Calculated properties

At the r2SCAN level, the recoil ejection of Si(OH) from the surface of Si(111), with one OH on each top Si atom (surface-normal impulse toward the vacuum on all of Si(OH), linked to the slab by 3 Si–Si bonds, its Si located 2.15 Å below the uppermost atom, 1.15 nm² cell at 0 K) shows a mean length of its Si-Si bonds to the surface (before the kick) of 2.35 Å, a Si-O bond length within the group (before the kick) of 1.67 Å, a O-H bond length within the group (before the kick) of 0.97 Å and a net Bader charge on the group before the kick of 0.02 e.